DFT results

According to DFT (PBEsol), a (010) slab of HfTa3 (Cmmm) (slab thickness = 9.5 Å) has a mean NN distance of 2.797 angstrom, a distance between the top and bottom atomic planes of the slab of 7.618 angstrom and a minimum nearest-neighbour distance of 2.730 angstrom.